Q: What does optB86b-vdW give for Bi₂AuO₄I (C2/m)?
A: The net spin moment is 0.0 μB/atom.